Simulation summary

- plasma-free ALD of Ir metal on Ir(111) by successive pulses of Ir(CH2CHCH2)(CO)3, HI and H2, doses: 10 Pa for 2 s then 100 Pa for 10 s then 100 Pa for 10 s, with 5 s purges: a mean-field microkinetic model on rev-vdW-DF2 (worse than guessing on published processes) (remark: this model missed its lab check; the model has no sink for the precursor's carbon, so any that stays limits growth; by-products leave only because the model's crowding weakens their binding; unlimited, CVD-like growth from an endless supply of gas, with solid C favoured) net Ir growth per cycle at 100 °C 3.0 atoms/nm², net Ir growth per cycle at 300 °C 17 atoms/nm², net Ir growth per cycle at 400 °C 1300 atoms/nm²